DFT results

crystal & symmetry & case & method & result \\
\hline
Pb5C4Ge & #156 & - & PBEsol & density 9.287 g/cm³; mean distance to the nearest neighbour 2.335 Å; lattice constant a 3.816 Å; lattice constant c 16.40 Å; mean distance from the Pb site to its first shell of neighbours 2.314 Å \\
MoTaS4 & - & 2D sheet & PBEsol & work function 5.99 eV \\
Sn2NbMn & #4 & - & PBEsol & mean distance from the Sn site to its first shell of neighbours 3.025 Å \\
LiMg2Pt & Fm-3m & +1% biaxial strain in the (001) plane & PBEsol & density 6.410 g/cm³; mean distance to the nearest neighbour 2.763 Å; shortest distance from Pt to its first shell of neighbours 2.763 Å; longest distance from Pt to its first shell of neighbours 2.763 Å; strain normal to the (001) plane -1.305 % \\
AlScN2 & #156 & +3% biaxial strain in the (0001) plane & r²SCAN & energy relative to the unstrained cell 13.78 meV/atom; mean in-plane stress, positive in tension 5.322 GPa \\
CdCo2GeO5 & P4/nmm & - & PBE+U & volume 12.3 Å³/atom \\
yttrium niobate & #4 & +2.25% uniaxial strain along [001] & MACE-MPA-0 (machine-learned potential) & energy relative to the unstrained cell 3.902 meV/atom; uniaxial stress, positive in tension 4.454 GPa \\
Y2TeSe & R-3m & - & PBEsol & density 6.237 g/cm³; mean distance to the nearest neighbour 2.883 Å; lattice constant a 4.145 Å; lattice constant c 20.64 Å; mean distance from the Y site to its 6 nearest neighbours 2.953 Å \\
ZnMgSiO4 & #12 & -2% uniaxial strain along [010] & PBE & mean electron effective mass 0.37 m_e \\
TiSnS3Se & P3m1 & - & PBE+D3(BJ) & lowest optical phonon at the zone centre (negative if imaginary) 31.25 cm⁻¹ \\
Al3Co2NbTi2 & #25 & - & PBE & density of states within about 0.2 eV of the Fermi level 0.865 states/eV per atom; spin polarisation near the Fermi level 13.22 %; largest spin moment on one atom 0.681 μB \\
Cd3SeTe2 & P3m1 & - & PET-MAD-S 1.6 (machine-learned potential) & lowest optical phonon at the zone centre (negative if imaginary) 23.13 cm⁻¹ \\